DFT results

r2SCAN+rVV10 gives Sc5Te6 (C2/m) an elastic constant C11 of 104 GPa, an elastic constant C12 of 26.6 GPa, an elastic constant C13 of 39.3 GPa, an elastic constant C22 of 104 GPa, an elastic constant C23 of 38.0 GPa and an elastic constant C33 of 91.2 GPa.